Relaxed structures from a DFT study of interstitial H near the interface of amorphous Al2O3 on amorphous Si3N4

They can include metastable forms and reference structures, such as a clean host or a free molecule. Learned potentials proposed many of the starting structures, and made any amorphous part.

A periodic cell (Al52HN72O78Si54, charge -1), relaxed in r2SCAN:
257
Lattice="11 0 0 0 11 0 0 0 22.616" pbc="T T T"
Si 0.867 6.174 0.145
Si 5.823 1.133 0.235
N 6.601 2.673 0.239
O 0.101 4.72 0.209
N 4.465 4.758 0.327
N 10.717 1.917 0.39
N 0.117 10.223 0.433
O 0.016 7.513 0.498
Si 10.138 8.873 0.718
Al 1.998 9.885 0.741
N 2.244 3.19 0.804
Al 8.768 2.39 0.938
Si 5.943 4.155 0.856
O 8.607 0.582 1.09
Si 3.16 1.73 1.075
N 2.151 6.002 1.239
N 1.964 0.594 1.332
Si 3.099 4.574 1.331
Si 3.227 7.327 1.355
N 6.958 9.164 1.371
Si 0.295 0.651 1.502
N 8.742 6.037 1.679
N 6.061 0.557 1.814
N 4.904 6.993 1.857
N 2.46 8.67 2.043
Si 7.515 10.723 1.98
N 9.519 8.975 2.272
N 6.353 4.671 2.421
Si 5.895 8.357 2.442
N 4.039 1.851 2.546
Si 8.633 7.487 2.625
N 8.799 3.163 2.666
Si 8.066 4.736 2.672
N 3.64 4.448 2.982
N 10.928 0.311 3.141
Si 4.872 0.365 3.051
N 4.827 9.521 3.12
Si 4.906 5.634 3.298
N 7.065 7.49 3.365
Si 3.184 9.25 3.485
Si 9.709 10.12 3.585
N 8.108 10.788 3.629
Si 3.382 2.925 3.717
H 3.9 6.669 3.924
N 2.87 10.933 3.898
Si 1.345 0.827 4.043
N 1.694 2.489 3.975
N 9.482 7.199 4.038
N 0.388 4.924 4.117
Si 8.857 3.108 4.422
N 5.613 0.688 4.548
N 8.456 4.962 4.45
Si 10.16 5.804 4.668
Si 7.247 6.413 4.719
N 5.784 5.553 4.845
Si 7.226 0.432 4.963
Si 0.721 3.562 4.967
N 2.724 8.807 5.139
N 10.052 9.495 5.16
N 7.683 2.19 5.288
N 4.034 2.771 5.351
N 10.239 2.791 5.485
Si 9.354 7.958 5.573
Si 2.725 10.499 5.6
N 1.174 0.249 5.68
Si 4.908 1.378 5.899
N 7.662 7.462 6.002
N 10.282 6.673 6.197
N 7.221 10.304 6.336
Si 5.229 5.516 6.437
Si 10.891 10.416 6.351
N 1.507 3.717 6.513
Si 2.965 7.809 6.468
N 3.829 0.27 6.627
Si 3.18 3.434 6.689
N 4.645 7.234 6.709
Si 7.188 2.902 6.806
N 9.749 0.5 7.043
N 3.802 4.946 7.056
Si 7.201 8.659 7.077
N 6.061 1.635 7.191
Si 10.045 2.164 7.158
N 1.859 6.717 7.237
N 6.29 4.364 7.293
Si 8.373 10.69 7.543
Si 0.178 6.49 7.564
N 0.458 9.427 7.624
N 8.79 8.998 7.691
N 8.633 2.872 7.822
N 3.198 8.965 7.841
N 3.499 2.517 8.127
Si 0.884 3.913 8.136
Si 3.538 0.826 8.22
Si 2.945 5.822 8.246
Si 4.569 7.989 8.229
N 0.262 2.367 8.472
N 10.698 5.059 8.47
N 6.193 8.423 8.556
Si 10.173 8.854 8.618
Si 1.84 9.638 8.629
N 2.061 0.307 8.824
Si 6.278 1.112 8.831
N 10.695 7.359 8.96
N 7.63 0.047 9.053
Si 6.053 4.052 9.053
N 2.155 4.587 9.078
N 4.781 0.475 9.376
N 3.84 6.868 9.387
Si 8.31 3.239 9.482
N 6.721 2.54 9.596
Si 3.27 3.417 9.597
N 7.524 4.808 9.585
Si 1.192 1.522 9.677
Si 10.593 6.031 9.946
N 4.676 4.29 10.014
N 9.932 9.773 9.984
Si 6.204 8.438 10.289
N 1.62 9.135 10.266
Si 8.401 10.323 10.434
N 2.341 2.436 10.632
Al 3.083 8.109 10.688
N 9.37 3.069 10.825
O 6.308 6.747 10.84
Si 7.683 5.749 10.895
O 9.226 6.217 10.916
N 4.713 9.1 10.852
Si 4.596 10.845 10.944
N 0.287 0.821 10.975
Al 4.577 5.798 11.037
Si 0.319 10.031 10.96
O 0.728 5.917 11.064
N 7.485 9.047 11.198
Si 9.859 1.593 11.565
N 8.671 0.426 11.675
O 3.266 0.094 11.937
O 3.439 6.899 11.941
N 5.688 0.442 12.119
Al 2.658 1.751 12.31
Al 9.234 3.992 12.435
O 7.679 4.971 12.422
O 0.014 9.577 12.437
O 4.98 5.162 12.777
Al 0.949 5.802 12.763
Al 7.361 0.311 12.886
Al 7.303 8.466 12.974
O 3.994 2.77 13.06
O 9.837 2.318 13.186
O 1.997 4.442 13.336
O 10.571 4.713 13.261
Al 5.36 1.774 13.426
Al 4.737 10.254 13.393
O 6.161 7.244 13.471
Al 4.303 7.27 13.465
O 1.438 1.699 13.707
O 1.143 7.196 13.707
Al 9.933 9.732 13.708
Al 6.504 5.485 13.789
O 8.883 8.272 13.788
O 7.096 1.789 13.912
Al 0.642 3.364 13.911
Al 3.695 4.404 13.922
O 3.93 8.872 13.925
O 6.617 9.854 13.889
O 8.742 10.911 14.255
O 4.481 0.608 14.476
O 3.8 6.162 14.738
Al 8.812 1.706 14.843
O 0.263 9.872 14.894
O 7.904 5.946 15.001
Al 0.868 8.207 15.011
Al 0.994 0.54 15.055
O 5.969 4.265 15.101
Al 8.82 7.405 15.379
O 8.773 3.409 15.474
O 3.406 3.679 15.634
Al 7.468 10.265 15.562
O 10.499 1.258 15.719
O 0.578 3.552 15.683
O 10.524 7.396 15.946
O 2.337 0.134 16.104
Al 7.491 4.558 16.14
Al 4.256 0.276 16.198
Al 3.078 6.771 16.191
O 2.184 8.294 16.174
O 8.107 8.759 16.313
O 8.163 0.872 16.435
O 6.027 10.714 16.426
Al 4.975 3.475 16.499
Al 10.088 3.56 16.649
O 1.747 5.683 16.577
Al 2.003 3.933 16.685
O 4.869 1.773 16.897
Al 0.159 6.283 17.173
Al 6.613 1.342 17.3
O 6.795 3.228 17.342
O 9.79 5.176 17.302
Al 2.335 9.714 17.258
Al 9.899 0.809 17.369
O 6.853 5.705 17.401
O 4.167 6.866 17.536
O 3.982 10.121 17.585
O 9.578 2.491 17.974
Al 5.882 7.008 18.018
O 4.506 4.18 18.056
O 9.545 10.186 18.069
O 6.374 8.643 18.246
Al 8.203 8.952 18.221
O 1.497 3.417 18.297
O 0.47 0.804 18.354
O 1.337 9.271 18.591
Al 5.416 10.109 18.625
O 6.701 0.399 18.838
Al 6.265 4.503 18.763
O 0.768 6.442 18.797
O 8.968 7.45 18.823
Al 3.791 6.206 19.236
Al 10.983 10.284 19.287
Al 1.465 1.917 19.415
Al 9.18 5.783 19.406
Al 9.172 3.178 19.526
O 5.534 6.119 19.526
Al 4.009 3.38 19.634
O 7.901 4.503 19.579
O 3.259 1.788 19.688
O 10.341 4.476 19.764
Al 1.292 7.802 19.84
Al 1.111 4.826 19.911
O 2.962 4.827 19.939
O 3.119 7.704 19.883
O 7.947 9.429 20.12
O 5.685 3.455 20.166
O 4.529 10.144 20.158
Al 7.874 0.305 20.306
O 9.76 0.244 20.448
O 8.089 2.103 20.376
O 10.868 8.772 20.395
Al 9.21 8.184 20.611
O 1.376 0.518 20.686
O 1.055 3.144 20.901
Al 3.327 0.338 20.951
O 9.06 6.46 21.104
Al 4.067 8.657 21.135
Al 7.16 3.43 21.229
O 1.145 6.312 21.152
O 5.812 8.071 21.639
Al 10.909 0.505 21.694
O 6.733 0.071 21.791
O 2.856 9.765 21.859
Al 7.056 9.246 22.151
O 8.746 3.769 22.256
O 6.767 5.312 22.334
O 8.875 8.78 22.284
N 4.178 1.195 22.402
O 3.638 7.414 22.375
Al 8.618 5.516 22.541
Al 5.268 6.485 22.543
Si 0.778 3.241 22.558

A periodic cell (Al52HN72O78Si54, charge +1), relaxed in r2SCAN:
257
Lattice="11 0 0 0 11 0 0 0 22.616" pbc="T T T"
Si 0.882 6.207 0.144
Si 5.838 1.136 0.216
N 6.626 2.676 0.232
O 0.104 4.753 0.234
N 4.527 4.845 0.274
N 10.733 1.936 0.411
N 0.139 10.251 0.436
O 0.023 7.533 0.525
Si 10.155 8.907 0.703
N 2.279 3.231 0.775
Si 5.997 4.195 0.758
Al 2.017 9.908 0.752
Al 8.795 2.38 0.953
O 8.605 0.576 1.113
Si 3.179 1.759 1.06
N 2.2 6.042 1.186
N 1.985 0.624 1.343
Si 3.141 4.619 1.269
Si 3.314 7.321 1.411
N 6.967 9.084 1.425
Si 0.317 0.675 1.504
N 8.752 6.072 1.648
N 6.052 0.535 1.789
N 2.488 8.686 2.027
Si 7.503 10.708 1.986
N 6.425 4.667 2.346
N 9.53 9.023 2.265
N 4.704 6.997 2.403
N 4.054 1.896 2.537
Si 8.61 7.543 2.564
Si 5.869 8.334 2.558
N 8.836 3.204 2.685
Si 8.136 4.779 2.656
Si 4.875 0.402 3.043
N 3.655 4.493 2.968
N 10.93 0.352 3.141
N 4.845 9.573 3.15
Si 5.074 5.444 3.162
N 7.119 7.471 3.402
Si 3.196 9.286 3.465
Si 9.7 10.183 3.581
N 8.092 10.812 3.634
Si 3.373 2.948 3.712
H 10.563 7.715 3.745
N 2.873 10.96 3.89
Si 1.352 0.855 4.04
N 1.686 2.526 3.964
N 9.67 7.281 3.969
N 0.345 4.947 4.154
Si 8.871 3.096 4.425
N 8.414 5.081 4.438
N 5.605 0.742 4.538
Si 10.114 5.798 4.734
Si 7.142 6.41 4.745
N 5.641 5.613 4.799
Si 7.203 0.46 4.961
Si 0.712 3.574 4.982
N 2.734 8.8 5.114
N 10.058 9.518 5.139
N 7.67 2.225 5.278
N 4.016 2.803 5.349
N 10.229 2.803 5.489
Si 2.734 10.504 5.591
N 1.184 0.265 5.67
Si 9.305 8.052 5.721
Si 4.891 1.405 5.897
N 7.619 7.461 5.985
N 10.228 6.703 6.217
N 7.195 10.3 6.311
Si 10.9 10.443 6.341
Si 5.169 5.517 6.441
N 1.483 3.72 6.523
Si 2.943 7.832 6.48
N 3.827 0.282 6.62
Si 3.155 3.439 6.701
N 4.633 7.244 6.71
Si 7.176 2.92 6.81
N 9.733 0.512 7.017
N 3.759 4.956 7.07
Si 7.134 8.665 7.07
N 6.057 1.643 7.175
Si 10.031 2.174 7.176
N 1.831 6.73 7.232
N 6.269 4.386 7.267
Si 8.364 10.685 7.502
Si 0.157 6.492 7.577
N 8.822 8.961 7.555
N 0.453 9.432 7.603
N 8.621 2.893 7.819
N 3.188 8.978 7.833
N 3.491 2.524 8.128
Si 3.528 0.831 8.222
Si 0.861 3.915 8.152
Si 4.549 7.991 8.246
Si 2.908 5.833 8.265
N 0.243 2.366 8.477
N 10.675 5.066 8.472
N 6.185 8.415 8.558
Si 10.168 8.859 8.594
Si 1.828 9.647 8.63
N 2.046 0.315 8.816
Si 6.266 1.104 8.815
N 7.609 0.008 9.008
N 10.669 7.367 8.961
Si 6.034 4.057 9.055
N 2.13 4.588 9.089
N 4.772 0.475 9.371
N 3.808 6.876 9.39
Si 8.296 3.253 9.487
N 6.712 2.537 9.574
Si 3.253 3.419 9.605
N 7.498 4.814 9.592
Si 1.177 1.52 9.688
N 9.895 9.794 9.933
N 4.659 4.296 10.017
Si 10.57 6.041 9.959
Si 6.186 8.436 10.304
N 1.592 9.136 10.258
Si 8.372 10.331 10.423
N 2.324 2.439 10.635
Al 3.057 8.112 10.71
N 9.361 3.09 10.822
O 6.284 6.748 10.848
N 4.691 9.101 10.832
Si 7.661 5.751 10.911
O 9.202 6.224 10.918
Si 0.278 10.028 10.942
Si 4.578 10.848 10.947
N 0.26 0.816 10.972
Al 4.566 5.793 11.065
O 0.713 5.933 11.066
N 7.472 9.051 11.201
N 8.628 0.459 11.635
Si 9.836 1.605 11.558
O 3.244 0.103 11.923
O 3.433 6.899 11.957
N 5.672 0.434 12.125
Al 2.65 1.756 12.316
Al 9.221 4.001 12.443
O 7.667 4.987 12.447
O 10.929 9.541 12.395
O 4.969 5.159 12.806
Al 0.939 5.811 12.768
Al 7.355 0.315 12.883
Al 7.298 8.466 12.987
O 3.983 2.772 13.075
O 9.814 2.324 13.181
O 1.988 4.454 13.35
O 10.561 4.72 13.264
Al 5.35 1.772 13.429
Al 4.744 10.252 13.411
O 6.15 7.248 13.48
Al 4.288 7.273 13.49
O 1.428 1.711 13.706
O 1.151 7.205 13.704
Al 9.932 9.71 13.725
Al 6.488 5.497 13.827
O 8.869 8.261 13.813
O 7.087 1.793 13.912
Al 0.631 3.372 13.915
Al 3.68 4.406 13.939
O 3.912 8.88 13.924
O 6.611 9.857 13.897
O 8.742 10.911 14.233
O 4.483 0.608 14.49
Al 8.806 1.714 14.835
O 3.819 6.17 14.785
O 0.289 9.865 14.871
Al 1 0.539 15.046
Al 0.895 8.202 15.022
O 7.86 5.971 15.087
O 5.956 4.282 15.16
Al 8.818 7.419 15.411
O 8.751 3.428 15.487
Al 7.466 10.266 15.559
O 10.501 1.254 15.703
O 0.551 3.57 15.689
O 3.386 3.676 15.657
O 10.534 7.402 15.958
O 2.335 0.136 16.109
Al 4.252 0.27 16.208
Al 7.469 4.572 16.188
Al 3.107 6.766 16.25
O 2.203 8.284 16.204
O 8.105 8.775 16.334
O 8.164 0.869 16.421
Al 4.946 3.467 16.507
O 6.027 10.691 16.451
O 1.754 5.685 16.589
Al 10.066 3.583 16.652
Al 1.973 3.933 16.687
O 4.882 1.768 16.902
Al 0.173 6.301 17.188
Al 6.622 1.313 17.294
O 9.782 5.197 17.348
Al 2.329 9.725 17.268
Al 9.914 0.81 17.352
O 6.829 3.195 17.363
O 6.808 5.678 17.572
O 3.977 10.12 17.6
O 4.157 6.824 17.657
O 9.593 2.491 17.968
O 4.554 4.165 18.099
O 9.563 10.193 18.057
Al 5.854 6.976 18.231
Al 8.207 8.96 18.219
O 1.496 3.433 18.315
O 6.365 8.612 18.306
O 0.486 0.807 18.355
O 1.337 9.269 18.605
Al 5.422 10.109 18.625
Al 6.314 4.327 18.749
O 6.715 0.394 18.844
O 0.828 6.443 18.805
O 8.98 7.449 18.811
Al 3.662 6.224 19.297
Al 10.976 10.287 19.279
Al 1.478 1.915 19.408
Al 9.179 5.768 19.358
Al 9.217 3.149 19.533
O 7.915 4.464 19.611
O 3.267 1.793 19.681
Al 4.018 3.372 19.657
O 10.343 4.479 19.771
O 5.375 6.16 19.844
Al 1.101 4.811 19.908
Al 1.278 7.828 19.86
O 2.947 4.795 19.988
O 3.093 7.728 19.999
O 8.007 9.447 20.085
O 5.701 3.422 20.201
O 4.534 10.173 20.163
Al 7.901 0.289 20.297
O 9.793 0.262 20.449
O 8.122 2.084 20.383
O 10.867 8.787 20.415
Al 9.216 8.184 20.595
O 1.411 0.533 20.701
Al 3.333 0.355 20.946
O 1.034 3.144 20.913
O 9.085 6.457 21.076
Al 7.223 3.41 21.223
O 1.139 6.324 21.156
Al 4.112 8.713 21.172
O 5.927 8.099 21.479
Al 10.941 0.529 21.691
O 6.757 0.053 21.804
Al 5.338 6.338 21.838
O 2.888 9.777 21.892
O 6.841 5.264 22.215
Al 7.076 9.235 22.185
O 8.796 3.745 22.284
O 8.882 8.786 22.285
N 4.194 1.225 22.389
Al 8.721 5.497 22.51
O 3.93 7.457 22.495
Si 0.782 3.266 22.564

A periodic cell (Al52HN72O78Si54, charge -1), relaxed in r2SCAN:
257
Lattice="11 0 0 0 11 0 0 0 22.616" pbc="T T T"
Si 0.907 6.133 0.15
Si 5.872 1.065 0.225
N 6.63 2.613 0.199
O 0.153 4.668 0.228
N 4.552 4.743 0.229
N 10.774 1.861 0.429
N 0.132 10.167 0.417
O 0.025 7.445 0.528
Al 2.021 9.824 0.617
Si 6.024 4.127 0.74
Si 10.154 8.823 0.707
N 2.325 3.112 0.796
Al 8.852 2.313 0.957
O 8.654 0.51 1.094
Si 3.194 1.614 1.089
N 2.248 5.937 1.155
N 1.994 0.492 1.308
Si 3.188 4.512 1.256
Si 3.378 7.22 1.251
N 6.919 9.088 1.346
Si 0.338 0.565 1.532
N 8.793 5.988 1.635
N 6.134 0.525 1.816
N 2.58 8.603 1.785
Si 7.559 10.633 1.975
N 4.774 6.904 2.229
N 6.461 4.59 2.319
N 9.505 8.958 2.252
Si 5.886 8.276 2.471
N 4.01 1.672 2.609
Si 8.173 4.695 2.647
Si 8.688 7.436 2.602
N 8.864 3.118 2.668
N 3.726 4.366 2.941
Si 4.975 0.267 3.047
Si 5.123 5.399 3.123
N 4.817 9.475 3.103
N 10.948 0.239 3.166
N 7.13 7.444 3.326
Si 3.155 9.035 3.34
Si 9.717 10.079 3.612
N 8.108 10.729 3.643
Si 3.392 2.82 3.729
N 1.711 2.358 3.98
H 2.34 6.854 3.963
N 9.563 7.169 4.005
Si 1.357 0.664 4.149
N 0.401 4.858 4.096
N 2.704 10.545 4.057
Si 8.863 3.064 4.426
N 8.442 4.948 4.428
N 2.671 7.715 4.394
N 5.606 0.615 4.578
N 5.691 5.664 4.745
Si 10.203 5.772 4.677
Si 7.246 6.419 4.703
Si 0.731 3.477 4.943
Si 7.228 0.396 4.987
N 10.055 9.477 5.204
N 7.658 2.178 5.264
N 4.052 2.739 5.346
N 10.235 2.755 5.475
Si 9.374 7.928 5.541
N 1.161 0.221 5.808
Si 2.678 10.288 5.824
Si 4.88 1.319 5.924
N 7.676 7.47 5.984
Si 2.863 7.877 6.092
N 10.294 6.661 6.193
Si 5.162 5.615 6.366
N 7.223 10.293 6.36
Si 10.858 10.41 6.447
N 1.516 3.698 6.465
N 4.556 7.394 6.625
N 3.807 0.249 6.687
Si 3.195 3.446 6.671
Si 7.148 2.93 6.774
N 3.734 5.024 6.926
N 9.704 0.519 7.083
Si 7.213 8.653 7.11
N 6.05 1.65 7.184
Si 10.019 2.183 7.17
N 6.229 4.42 7.213
N 1.854 6.904 7.222
Si 0.187 6.586 7.583
Si 8.335 10.703 7.595
N 0.439 9.459 7.74
N 8.609 2.948 7.774
N 8.769 9.023 7.776
N 3.505 2.553 8.117
Si 0.891 3.953 8.071
Si 2.935 5.92 8.156
Si 4.517 8.062 8.194
Si 3.502 0.836 8.272
N 10.718 5.106 8.419
N 0.219 2.444 8.462
N 6.176 8.425 8.548
N 3.328 9.181 8.481
Si 10.146 8.897 8.727
Si 6.253 1.184 8.845
Si 1.806 9.746 8.788
N 1.99 0.428 8.882
Si 6.014 4.128 9.001
N 2.167 4.653 8.981
N 10.619 7.369 9.023
N 7.584 0.102 9.084
N 3.892 6.835 9.315
N 4.765 0.595 9.432
Si 8.292 3.331 9.438
N 6.715 2.636 9.548
N 7.489 4.913 9.514
Si 3.254 3.481 9.571
Si 1.132 1.637 9.708
Si 10.613 5.986 9.929
N 4.667 4.321 10.012
N 9.894 9.848 10.069
Si 6.199 8.516 10.288
N 1.519 9.23 10.404
Al 3.126 8.281 10.474
Si 8.364 10.418 10.481
N 2.298 2.559 10.641
N 9.345 3.174 10.796
O 6.276 6.826 10.838
Si 7.592 5.799 10.869
N 0.229 0.951 11.004
Al 4.498 5.88 10.964
O 9.243 6 10.995
N 4.767 9.186 10.962
Si 0.266 10.164 11.047
Si 4.607 10.924 10.971
O 0.721 5.837 11.061
N 7.495 9.094 11.215
Si 9.806 1.721 11.609
N 8.602 0.566 11.684
O 3.405 7.034 11.833
O 3.265 0.178 11.957
N 5.681 0.519 12.153
Al 9.275 4.359 12.215
Al 2.627 1.83 12.31
O 7.578 5.059 12.408
O 10.984 9.827 12.561
O 4.891 5.244 12.761
Al 0.956 5.844 12.766
Al 7.336 0.37 12.921
Al 7.256 8.515 12.982
O 3.975 2.817 13.093
O 9.869 2.405 13.211
O 10.531 4.828 13.295
O 1.938 4.455 13.357
Al 4.226 7.33 13.399
Al 4.68 10.284 13.367
Al 5.334 1.812 13.457
O 6.108 7.3 13.48
O 1.428 1.739 13.726
O 1.121 7.263 13.677
Al 6.419 5.547 13.782
O 8.852 8.298 13.802
Al 9.897 9.76 13.811
Al 0.522 3.378 13.889
Al 3.64 4.447 13.909
O 6.591 9.898 13.915
O 7.064 1.829 13.981
O 3.889 8.915 13.971
O 8.71 10.958 14.27
O 4.478 0.626 14.5
O 3.747 6.209 14.709
Al 8.791 1.773 14.829
Al 0.976 0.554 15.031
Al 0.86 8.212 15.027
O 0.22 9.864 15.013
O 5.917 4.32 15.135
O 7.832 5.994 15.054
Al 8.796 7.429 15.383
O 8.733 3.456 15.527
Al 7.438 10.297 15.57
O 10.489 1.29 15.71
O 0.516 3.615 15.682
O 3.376 3.709 15.653
O 10.509 7.366 15.945
O 2.312 0.151 16.099
Al 7.439 4.589 16.143
Al 4.223 0.284 16.201
Al 3.104 6.782 16.202
O 2.17 8.278 16.205
O 8.106 8.793 16.321
O 8.149 0.888 16.442
Al 4.93 3.485 16.501
O 6.007 10.695 16.504
O 1.77 5.694 16.622
Al 10.053 3.583 16.674
Al 1.954 3.931 16.667
O 4.854 1.781 16.915
Al 0.173 6.296 17.186
Al 2.299 9.73 17.245
Al 9.906 0.804 17.348
Al 6.611 1.341 17.309
O 6.783 3.215 17.342
O 9.793 5.191 17.398
O 6.839 5.679 17.538
O 4.209 6.807 17.567
O 3.948 10.112 17.575
O 9.593 2.478 17.979
O 4.532 4.199 18.1
O 9.566 10.185 18.058
Al 5.883 6.978 18.172
Al 8.226 8.946 18.213
O 1.519 3.395 18.298
O 6.384 8.608 18.279
O 0.485 0.791 18.352
Al 5.439 10.113 18.54
O 1.337 9.257 18.597
O 6.724 0.394 18.844
Al 6.319 4.361 18.751
O 0.772 6.419 18.823
O 8.98 7.426 18.801
Al 3.704 6.124 19.182
Al 9.233 5.73 19.319
Al 10.984 10.272 19.284
Al 1.485 1.887 19.411
Al 9.228 3.12 19.549
Al 4.026 3.334 19.644
O 7.937 4.44 19.587
O 3.283 1.75 19.682
O 10.37 4.423 19.794
O 5.422 6.096 19.764
Al 1.304 7.8 19.841
Al 1.116 4.787 19.941
O 3.122 7.648 19.86
O 2.96 4.761 19.983
O 8.021 9.414 20.082
O 4.576 10.129 20.103
O 5.713 3.391 20.167
Al 7.908 0.258 20.291
O 8.127 2.05 20.368
O 10.882 8.751 20.403
O 9.798 0.233 20.454
Al 9.234 8.134 20.583
O 1.408 0.496 20.692
Al 3.362 0.289 20.913
O 1.081 3.098 20.92
O 9.119 6.4 21.053
Al 4.136 8.63 21.051
Al 7.23 3.364 21.21
O 1.169 6.288 21.162
O 5.948 8.03 21.424
Al 10.944 0.472 21.706
O 2.862 9.674 21.734
O 6.779 0.011 21.786
Al 5.362 6.255 21.779
Al 7.086 9.184 22.139
O 6.866 5.196 22.175
O 8.818 3.681 22.272
O 3.913 7.307 22.305
O 8.891 8.707 22.27
N 4.217 1.094 22.412
Al 8.747 5.439 22.494
Si 0.832 3.179 22.579
